DFT (PBEsol) predicts that polar orthorhombic (Pca21) HfO2 with Ca on 3.12% of the cation sites and compensating vacancies on 1.56% of the O sites ((111) film at -3% biaxial strain, one quasi-random Hf31CaO63 cell, single domain, axis 1 the long one and 3 along the polarization as counted from fluorite) (remark: not checked against measurements) has an elastic tensor component C11 of 431 GPa, an elastic tensor component C22 of 401 GPa, an elastic tensor component C33 of 382 GPa, an elastic tensor component C23 of 139 GPa, an elastic tensor component C13 of 148 GPa and an elastic tensor component C12 of 185 GPa.
r2SCAN+rVV10 gives one Zn atom on suspended single-layer 1H-WSe₂ with two adjacent Se2 double vacancies, each an empty column (at the saddle point for penetration through the sheet) a vertical distance from the sheet midplane of 0.00 Å, a Bader partial charge of zinc of 0.06 e, a μ_Zn (Hirshfeld) of 0.00 Bohr magnetons, a N↑ − N↓ of 0 Bohr magnetons, a shortest Zn-W distance of 2.47 Å and a sheet deformation energy of 2.65 eV.
rev-vdW-DF2 predicts that dissociation of adsorbed Ru(cyclo[C(CHCH₃)CHCHCHCHCH])(CH₂CHCHCH₂) into Ru(CH₂CHCHCH₂)* and cyclo[C(CHCH₃)CHCHCHCHCH]* on Ru(0001) (remark: this method puts whole depositions too far uphill) has a reaction energy for separately adsorbed reactants and products of -0.41 eV.
r2SCAN-D4//ωB97X-D3(BJ) gives the gas-phase dissociative ionization e⁻ + CMe4 → tBu⁺ + CH3 + 2 e⁻ (parent molecule: neopentane) a 0 K thermochemical threshold energy of 9.99 eV.
DFT (PBEsol) predicts that the silicon vacancy on the silicon-terminated (10-11) face of C40-type TaSi₂ (outermost atoms shifted to the lowest-energy configuration found without enlarging the as-cut cell) (remark: not checked against measurements; its lowest form is 2 × Si vacancy plus Si adatom) has an E_f^eff at 300 °C (relative to stoichiometric bulk) of 0.42 eV.
harmonic transition-state theory on optB88-vdW//rev-vdW-DF2 predicts that SiH₂Cl₂* → SiH₂Cl* + Cl* on the Si-terminated CoSi₂(111) surface (remark: the same calculation in rev-vdW-DF2 missed its lab check on barriers) has a log10 of the forward rate coefficient in s⁻¹ at 200 °C of 3.0, a log10 of the forward rate coefficient in s⁻¹ at 300 °C of 4.5, a log10 of the forward rate coefficient in s⁻¹ at 400 °C of 5.6, a log10 of the reverse rate coefficient in s⁻¹ per surface site at 300 °C, for unit coverages of the reacting species of 0.1 and a log10 of the probability of reaction per surface impingement from the gas at 300 °C of -7.7.
LAK on r2SCAN geometries gives a Zn atom (bonded to 4 O at 1.89 to 2.09 Å) in amorphous InGaZnO4 of low density (4.75 g/cm³) (defect-free, quenched sample 1) (remark: such values missed their lab check; a learned potential made the glass) a ⁶⁷Zn NMR quadrupolar coupling parameter C_Q of 26.5 MHz.
r2SCAN-D4//ωB97X-D3(BJ) gives gaseous MnO(OH)2 (name: dihydroxooxomanganese) (remark: not checked against measurements; the double hybrid and the other functionals disagree) a vertical electron affinity EA_v of 0.99 eV.
r2SCAN+rVV10 gives the band of the scissor of NH2 bonded to Al (6 modes per cell) on AlN(10-10) with all Al on-top sites singly occupied by NH₂ and all N on-top sites by H (A_cell = 0.9 nm²) (remark: not checked against measurements) an IR intensity per cell with the field normal to the surface of 110 km/mol.
r2SCAN+rVV10 gives polar Pca2₁ ZrO₂ containing Ba on 3.12% of cation sites together with compensating O-site vacancies on 1.56% of O sites (zero stress, one Zr₃₁BaO₆₃ special quasirandom structure (SQS)) (remark: not checked against measurements) an a-axis length of 5.291 Å, a unit-cell edge b of 5.062 Å and a unit-cell edge c of 5.110 Å.
hybrid DFT (HSE06) gives Be on C's site in 3C-SiC [F-43m] (charge +4, Be relaxed off the site, like an interstitial beside a vacancy) (remark: from a small supercell, whose images affect the defect strongly) an on-site force constant of Be along the softest direction of 9.6 eV/Å², an on-site IFC of Be (intermediate axis) of 13.3 eV/Å² and an on-site force constant of Be along the stiffest direction of 13.3 eV/Å².
DD-PBE0 on r2SCAN+rVV10 cells predicts that densified amorphous SiO2 (remark: the glass is a bond-switching model) has a calculated electronic gap with band tails included of 10.23 eV.
r2SCAN-D4/SMD//B3LYP-D4 predicts that the aqueous cleavage of the Ti-N bond of Ti(OH)3-NHTi(OH)3 (a cluster model of the oxidised surface of a nitride of Ti) by acid hydrolysis with H3O⁺ (3 further explicit waters, etchant at 1 mol/L, hydrolysis) (remark: this method missed its lab check; the metal has fewer neighbors than in many solids, so may react far more easily than its film; the metal may hold too few waters; ωB97M-V's barriers on metals are below measured ones; forms with a further bridge, which can be much lower, were left out) has a Gibbs free energy barrier at 25 °C (largest rise from the reactants or any preceding minimum) of 30.1 kJ mol⁻¹ and a decadic logarithm of the Eyring–Polanyi rate per bond in s⁻¹ at 25 °C with etchant at 1 mol dm⁻³ of 7.5.
rev-vdW-DF2 gives an adsorbed layer of chlorine atoms on the Si termination of C49-TiSi₂(021) (lattice constants a < c < b) (lateral cell area: 1.36 nm²) (remark: not checked against measurements; the surface itself rearranges; at best metastable in rev-vdW-DF2; lies above a mixture of thinner and denser layers in rev-vdW-DF2; may be far too high, as forms that rebuild the surface were set aside) a mean reaction energy per adsorbate for forming the adlayer from Cl₂(g), at 11.8 nm⁻² of -1.77 eV.
rev-vdW-DF2 gives a 2-atom Al cluster on monolayer WS2 (lowest form found, unreacted with the surface) (remark: the same calculation in r2SCAN+rVV10 missed its lab check) an energy released per atom when isolated adatoms aggregate into the cluster (positive if exothermic) of 0.26 eV, a reaction energy for cluster(N) → cluster(N−1) + isolated adatom, all adsorbed of 0.52 eV, an energy per metal atom referenced to the bulk phase of the metal of 1.91 eV and a binding energy per atom relative to free atoms (positive = bound) of 1.44 eV.
CCSD(T)//PBE0-D3(BJ) gives the gas-phase reaction NCCHO → NCCO + H (remark: not checked against measurements) a 298 K enthalpy of reaction of 381.7 kJ mol⁻¹.